Mn7Nb6(10-11) (R-3m), 4.1 Å thick film | BEEF-vdW | density of electronic states g(E) within roughly 0.2 eV on either side of the Fermi level: 1.262 states/eV per atom
ScCrAs2 (R-3m), (11-20) surface, 7.5 Å film | LDA | density of electronic states g(E) within roughly 0.2 eV on either side of the Fermi level: 0.608 states/eV per atom | spin polarization around the Fermi energy: 41.94 % | largest atomic spin magnetic moment: 3.106 μB
In2AuLa6 (P-62m) | r2SCAN+SOC | density of electronic states g(E) within roughly 0.4 eV on either side of the Fermi level: 1.245 states/eV per atom
Ta2VTiHfC5 (Pm) | SCAN+rVV10 (remark: doubtful: it includes the strain energy of another functional's geometry) | E_f: -0.77 eV/atom